Simulation summary

We ran DFT-r2SCAN on a two-dimensional crystal of WSSe (-1.6% biaxial strain in its plane) and found that its strain energy per atom is 8.855 meV/atom and its mean in-plane 2D stress (positive = tensile) is -2.938 N/m.
We ran DFT (LDA) on TiGeC2 (P63mc) (+0.8% biaxial strain in the (0001) plane) and found that its strain energy per atom is 1.709 meV/atom and its mean in-plane stress (negative in compression) is 3.042 GPa.
When ordered MoS$_{0.5}$Se$_{1.5}$ (P3m1, No. 156) (-1.5% biaxial strain in the (0001) plane) is calculated with PBE+D3(BJ), the average volume per atom is 18.6 Å3/atom.
We ran MACE-MPA-0 (machine-learned potential) on the zirconium ruthenium nitride ZrRu$_{2}$N$_{3}$ (Immm, No. 71) and found that its ΔH$_{f}$ is -0.22 eV atom⁻¹.
We ran MACE-MPA-0 (machine-learned potential) on Sn$_{2}$GeSiO$_{8}$ (P3m1, No. 156) and found that its ΔH$_{f}$ is -1.74 eV atom⁻¹.
When ordered Hf$_{0.25}$Ti$_{0.75}$O$_{2}$ (Cmmm, No. 65) (+4.5% biaxial strain in the (010) plane) is calculated with DFT-PBE, the average volume per atom is 12.0 Å3/atom.
When TiMoRu$_{2}$ intermetallic (P4/mmm, No. 123) (+1% uniaxial strain along [001]) is calculated with PET-OMAD-S (machine-learned potential), the average volume per atom is 14.2 Å3/atom.
We ran DFT-PBE on MgZnO2 (Pmn21) and found that its CBM effective mass is 0.27 m_e.